| crystal | space group | theory | result | expt. |
|---|---|---|---|---|
| Ag(C6H6N4)(PF6) | P-1 | r²SCAN+rVV10 shifted to the HSE06 gap | n (λ = 589 nm, E at 39° to c) 1.51; n (λ = 589 nm, E at 51° to c) 1.75; 589 nm refractive index along an indicatrix axis inclined at 30° to b 1.84 | - |
| Na2CaV4O12 | P4/nbm | r²SCAN shifted to the HSE06 gap | ordinary refractive index at 589 nm 2.00; index of refraction for c-polarized light (589 nm) 2.02 | - |
| SbF3 (antimony(III) fluoride) | P4/nmm | r²SCAN+rVV10 shifted to the HSE06 gap | ordinary refractive index at 589 nm 1.67; index of refraction for c-polarized light (589 nm) 1.51 | SbF3 (Ama2): refractive index = 1.574 (at 589 nm, least principal value), refractive index = 1.667 (at 589 nm, greatest principal value) |
| Bi2AlS4Br | C2/m | r²SCAN+rVV10 shifted to the HSE06 gap | index of refraction for c-polarized light (589 nm) 3.00; refractive index along the b axis at 589 nm 3.25; n(589 nm) for E ⊥ bc 3.26 | - |